First-principles data

At the r2SCAN+rVV10 level, Fr$_{2}$PaBr$_{6}$ (space group #225) shows a ΔE$_{f}$ of -1.94 eV per atom.